DFT results

Compound, Space group, Theory, Result
MgTi2In4, I4/mmm, r2SCAN meta-GGA, ρλ product along the least favorable axis 24.2 ×10⁻¹⁶ Ω m²
cubic MgPbRb2Cl6, Fm-3m, r²SCAN with spin–orbit coupling, valence-band spin splitting 0.00 meV; valence-band spin-splitting strength αv 0.00 eV Å; conduction-band spin splitting 0.00 meV; spin-splitting coefficient α for conduction electrons 0.00 eV Å
monoclinic WTaCa2O6, P21/c, r²SCAN+U, shear modulus G 84.0 GPa; Young's modulus 218 GPa; Poisson ratio (ν) 0.30; calculated density 7.32 g/cm3; bulk modulus 177 GPa; universal anisotropy factor AU 0.64
rhombohedral TlCs2SbF6, R3, r²SCAN shifted to the HSE06 gap, refractive index extrapolated to infinite wavelength 1.67; clamped-ion dielectric permittivity ε(∞) 2.78; real refractive index (589 nm) 1.70; Δn (long-wavelength limit) 0.021; birefringence at 589 nm 0.026; Abbe no. 30
triclinic C4H9NaO7, P-1, r²SCAN+rVV10, E_form -0.97 eV/atom
orthorhombic V2TiC, Cmcm, r2SCAN meta-GGA, unscreened Drude ħω_p 3.29 eV; minimum Drude plasma frequency over polarization directions 2.69 eV; lowest volume plasmon energy Ep 14.50 eV; solar-weighted absorptance of an optically thick sample 45 %; daylight transmittance of a 10 nm film 20 %; width of the photon-energy range with hyperbolic dispersion 0.00 eV
MgHgI2, R-3m, r²SCAN+rVV10 shifted to the HSE06 gap, direct absorption onset at α = 1 μm⁻¹ 3.46 eV; calculated E_onset − Eg 0.35 eV; direct absorption onset at α = 10 μm⁻¹ 3.53 eV; absorption coefficient at 589 nm from direct transitions 0.00 per μm; limiting efficiency of a 0.5-micrometre-thick solar cell based on the direct absorption spectrum 1.3 %
hexagonal MoTa3S6, P6322, HSE06 hybrid DFT, calculated bandgap 0.00 eV
monoclinic Cr7V3, C2/m, r2SCAN meta-GGA, n(V 3d) per atom summed over filled states 3.9; barycentre of the filled part of the V 3d band referenced to the Fermi energy -1.50 eV; n(Cr 3d) per atom summed over filled states 5.1; barycentre of the filled part of the Cr 3d band referenced to the Fermi energy -1.81 eV
RaPb2BrF5, P4/nmm, r²SCAN shifted to the HSE06 gap with spin–orbit coupling, refractive index extrapolated to infinite wavelength 1.91; clamped-ion dielectric permittivity ε(∞) 3.67; real refractive index (589 nm) 1.97; Δn (long-wavelength limit) 0.048; birefringence at 589 nm 0.061; Abbe no. 22
tetragonal WInYO6, P42nm, HSE06 hybrid DFT, calculated direct band gap 3.87 eV; bandgap calculated with spin–orbit coupling (SOC) 3.84 eV; calculated minimum direct band gap with spin-orbit coupling 3.84 eV
tetragonal Sn4AgIr3La2, P-4m2, r2SCAN meta-GGA, n(Ag 4d) per atom summed over filled states 9.7; barycentre of the filled part of the Ag 4d band referenced to the Fermi energy -5.49 eV; n(Sn 5s) per atom summed over filled states 1.4; barycentre of the filled part of the Sn 5s band referenced to the Fermi energy -7.93 eV; n(Sn 5p) per atom summed over filled states 2.7; barycentre of the filled part of the Sn 5p band referenced to the Fermi energy -3.23 eV